At the r²SCAN+SOC level, In substituting for Ag in Au3Ag2Bi3 in P63/mcm (1 in 8) shows a density of states within about 0.4 eV of the Fermi energy of 0.382 states/eV per atom.

According to GGA-PBEsol, ZrNiSi in Pnma has a density of states within about 0.4 eV of the Fermi energy of 0.478 states/eV per atom.

At the r²SCAN level, anti-ThCr2Si2-type Gd<sub>2</sub>BiO<sub>2</sub> shows a density of states within about 0.4 eV of the Fermi energy of 0.123 states/eV per atom, a near-E<sub>F</sub> spin polarization of -3.71 % and a maximum spin magnetic moment on a single atom of 6.753 μB.

According to GGA-PBEsol, substitutional Sn on the Au site in A15 Ta<sub>3</sub>Au (1 out of 16) has a density of states within about 0.4 eV of the Fermi energy of 1.075 states/eV per atom.

At the TM level, monoclinic Ti<sub>4</sub>Nb<sub>2</sub>CN<sub>5</sub> in C2/m shows a density of states within about 0.4 eV of the Fermi energy of 0.408 states/eV per atom.

According to rVV10, a neutral Te-site vacancy in monoclinic Pt<sub>2</sub>S<sub>2</sub>SeTe in P2/m (24-atom simulation cell) has a density of states within about 0.4 eV of the Fermi energy of 0.299 states/eV per atom.

According to GGA-PBEsol, substitutional Sc on the Y site in tetragonal CaY<sub>2</sub>Pd in P4/mmm (1 out of 16) has a density of states within about 0.4 eV of the Fermi energy of 1.172 states/eV per atom.

At the HSE level, substitutional Zn on the Cu site in tetragonal La<sub>3</sub>Cu<sub>4</sub>Al<sub>4</sub> in I-42m (1 out of 12) shows a density of states within about 0.4 eV of the Fermi energy of 0.396 states/eV per atom.

According to r²SCAN, Co substituting for Ni (site 1 of 3) in MnFe3Ni3 in R3m (8.33% Co) has a density of states within about 0.4 eV of the Fermi energy of 0.916 states/eV per atom, a near-E<sub>F</sub> spin polarization of -39.19 %, a total spin magnetic moment of the cell of 52.66 μB and a maximum spin magnetic moment on a single atom of 2.744 μB.

At the GGA-PBEsol level, a neutral N interstitial in hexagonal Ta<sub>5</sub>C<sub>2</sub>N<sub>3</sub> in P-6m2 (40-atom simulation cell) shows a density of states within about 0.4 eV of the Fermi energy of 0.274 states/eV per atom.

At the HSE level, substitutional Cr on the Ta site in monoclinic TaAu<sub>4</sub> in C2/m (1 out of 6) shows a density of states within about 0.4 eV of the Fermi energy of 0.405 states/eV per atom, a near-E<sub>F</sub> spin polarization of -5.39 %, a total spin magnetic moment of the cell of 3.442 μB and a maximum spin magnetic moment on a single atom of 4.161 μB.

At the WC level, tetragonal ZrAlMoN<sub>3</sub> in I4mm shows a density of states within about 0.4 eV of the Fermi energy of 0.414 states/eV per atom.

At the TM level, I substituting for Te in La3RuTe in C2/m (1 in 6) (remark: doubtful: the cells may differ in a second way, such as a distortion that only some of them made, so their differences needn't come from the stated change) shows a density of states within about 0.4 eV of the Fermi energy of 0.735 states/eV per atom.

According to HSE, substitutional Cs on the Ba site in tetragonal BaSn<sub>2</sub>Ge<sub>2</sub> in I4/mmm (1 out of 5) has a density of states within about 0.4 eV of the Fermi energy of 0.323 states/eV per atom.

According to WC, Sc5SnTe5 in C2/m has a density of states within about 0.4 eV of the Fermi energy of 0.324 states/eV per atom.

At the r²SCAN level, substitutional vanadium on the Ti site in tetragonal TiTa<sub>2</sub>Nb<sub>5</sub> in I4/mmm (1 out of 4) shows a density of states within about 0.4 eV of the Fermi energy of 1.448 states/eV per atom.